DFT results

When Pb2CdSSe2 (I4mm, tetragonal) ((001) biaxial strain, ε = -1.6%) is calculated with GGA-PBEsol, the V/N is 24.8 Å³/atom.
We ran HSE06+D3(BJ) on C8H6N2O2Te4 (P-1) and found that its V/N is 13.9 Å³/atom.
When MgSnP2O8 (C2/m, monoclinic) ((010) biaxial strain, ε = +0.5%) is calculated with GGA-PBEsol, the V/N is 11.5 Å³/atom.
When ZnSiSe (P3m1, trigonal) is calculated with r²SCAN+SOC, the V/N is 18.4 Å³/atom.
We ran rVV10 on β-O (R-3m) (remark: doubtful) and found that its V/N is 17.7 Å³/atom.
When K2TaBr6 (Fm-3m, cubic) is calculated with GGA-PBEsol, the V/N is 30.6 Å³/atom.
We ran r²SCAN on Y6As2Sb3Bi (C2/m, monoclinic) and found that its V/N is 28.4 Å³/atom.
We ran GGA-PBEsol on Sr2MnReO6 (Fm-3m) (remark: doubtful) and found that its V/N is 11.8 Å³/atom.
We ran PET-OMat-S (machine-learned potential) on Sc2InGaN4 (Ima2, orthorhombic) and found that its V/N is 14.3 Å³/atom.
When Cu4Zn2SiGeS8 (Amm2) is calculated with SevenNet-l3i5 (machine-learned potential), the V/N is 18.7 Å³/atom.
We ran r²SCAN on Ti2VMo2 (R-3m) and found that its V/N is 15.4 Å³/atom.
We ran r²SCAN on IrCoNi2Al4 (Fmmm, orthorhombic) and found that its V/N is 12.1 Å³/atom.